Simulation summary

[r²SCAN+SOC] TiRh3 (space group Pm-3m), Mo substituting for Ti, 1 in 8: substitutional energy = 1.3 eV
[DFT-PBEsol] Al₄CoGe₂Sc₂ (space group #139), In_Ge, on 1 of 8 sublattice sites: substitutional energy = 1.0 eV
[DFT-PBEsol] Y2HfP3 (space group P-3m1), Ti substituting for Y, 1 in 8: substitutional energy = 1.7 eV
[DFT-PBEsol] ScTaGa (space group P4/nmm), Sn substituting for Ga, 1 in 8: substitutional energy = 0.0 eV
[DFT (LDA)] ISi₂Te₂ (space group #2), Ge_Si (next to 1 Si and 3 Te), on 1 of 12 sublattice sites (remark: doubtful: it includes the strain energy of another functional's geometry): substitutional energy = 0.2 eV
[WC] O₂Sc (space group #12), Mg_Sc, on 1 of 8 sublattice sites (remark: doubtful: it includes the strain energy of another functional's geometry): substitutional energy = 4.4 eV
[r²SCAN+SOC] TaVMo6 (space group P4/mmm), Sc substituting for Ta, 1 in 4: substitutional energy = 1.0 eV
[MS-B86bl] β-N₄Si₃, Rh_Si, on 1 of 18 sublattice sites: substitutional energy = 7.1 eV
[DFT-HSE06] GeS₂ (space group #122), Na_Ge, on 1 of 10 sublattice sites (remark: doubtful: it includes the strain energy of another functional's geometry): substitutional energy = 1.9 eV
[DFT-r2SCAN] Mg2TaPd9 (space group P4/mmm), Cd substituting for Mg, 1 in 8: substitutional energy = 0.7 eV
[DFT-PBEsol] Pd₃Pt₁₂Ru (space group #123), Ga_Pt (site 3 of 5), on 1 of 24 sublattice sites: substitutional energy = -1.7 eV
[DFT-HSE06] Ag₇Au₂ (space group #189), Zn_Ag (11-fold site), on 1 of 21 sublattice sites: substitutional energy = -0.3 eV
[DFT-HSE06] ordered Cd₀.₂₅Zn₀.₇₅Te (space group #160), In_Cd, on 1 of 4 sublattice sites (remark: doubtful: it includes the strain energy of another functional's geometry): substitutional energy = 1.3 eV
[PET-OMAD-S (machine-learned potential)] hexagonal B₂V, W_V, on 1 of 8 sublattice sites: substitutional energy = 1.9 eV
[rVV10] Mo₂O₈Zr (space group #12), Se_O (site 3 of 3), on 1 of 48 sublattice sites (remark: doubtful: the cell isn't fully relaxed): substitutional energy = 3.6 eV
[DFT-HSE06] Pb4Sn3S6Se (space group Cm), Au substituting for Pb (site 1 of 4), 1 in 12 (remark: doubtful): substitutional energy = 1.7 eV
[PET-OMat-S (machine-learned potential)] hexagonal Cr₂N, In_Cr, on 1 of 18 sublattice sites: substitutional energy = 3.0 eV
[DFT-HSE06] tetragonal AgInS₂, Sc_In, on 1 of 8 sublattice sites: substitutional energy = -2.9 eV
[PET-OMat-S (machine-learned potential)] Be₃CdTe₆Zn₂ (space group #156), Cl_Te (site 2 of 6), on 1 of 24 sublattice sites: substitutional energy = -0.1 eV
[DFT-PBEsol] A15 IrV₃, Sb_Ir, on 1 of 8 sublattice sites: substitutional energy = 1.6 eV
[DFT-r2SCAN] kesterite Cu2ZnGeS4 (space group I-4), Na substituting for Ge, 1 in 4: substitutional energy = 1.0 eV
[DFT-PBEsol] Ca4Al6O13 (space group I-43m), Rh substituting for Al, 1 in 12: substitutional energy = 8.4 eV
[DFT (LDA)] CrB-type ScSi (space group #63), Pb_Sc, on 1 of 14 sublattice sites (remark: doubtful: it includes the strain energy of another functional's geometry): substitutional energy = 3.5 eV
[N12] AsGa₅In₃P₇ (space group #25), Al_Ga (site 4 of 5), on 1 of 10 sublattice sites (remark: doubtful: it includes the strain energy of another functional's geometry): substitutional energy = -0.1 eV